Computed values

Task: estimate the r2SCAN-L result for a neutral palladium vacancy defect (Vac(Pd)) in PdPt2 (space group I4/mmm) (27-atom cell).
Answer: N(E) within ~0.4 eV of EF 1.488 states/eV per atom